Computed values

Q: What does HISS give for tetragonal RbAg<sub>3</sub>Mg<sub>4</sub>Sb<sub>4</sub> in I4mm (remark: doubtful: it includes the strain energy of another functional's geometry)?
A: The energy of mixing ΔE<sub>mix</sub> (reference states: RbMgSb and AgMgSb, both in space group P4/nmm) is 64.92 meV atom⁻¹.